1. MoNb5 (Cmmm, orthorhombic), -3.6% uniaxial strain along [010], other dimensions held: PBEsol calculated energy gap 0.00 eV
2. Ni2AuIn2 (P3m1): r2SCAN unit-cell edge length a 4.303 Å, c lattice constant 5.253 Å, crystal density 10.72 g cm⁻³, average nearest-neighbor distance 2.573 Å